Computed values

## Ge (110) contacted by Yb3Ge5
r2SCAN results
interface energy: 0.67 J/m²

## La5Si3 on Ga2AsSb(001)
r2SCAN results
interface energy: -1.56 J/m²